Simulation summary

formula	case	functional	remark	binding energy (positive if bound) relative to 3 separate atoms of interstitial H 5.0 Å into the Al0.25Ga0.75N (Fermi level at the VBM of GaN) [eV]
Ga vacancy with added 3 H near the interface of pseudomorphic Al0.25Ga0.75N on GaN(0001)	4.2 Å into the Al0.25Ga0.75N from interface 1, the Ga face, (0001), of GaN against Al0.25Ga0.75N	DFT-HSE06	one site in one model; the defect moves or rebonds away from this site; not checked against measurements	3.33